First-principles data

Formula & Theory & Elastic stiffness C44 [GPa] & Elastic stiffness C55 [GPa] & Elastic stiffness C66 [GPa] \\
\hline
olivine-type NaTmGeO4 & r²SCAN & 48.3 & 57.1 & 55.8 \\